BaTiO3 (BTO) in Pm-3m, constrained to the PbTiO3 lattice by LDA (remark: doubtful) => orientationally averaged effective hole mass (harmonic average) 1.049 m_0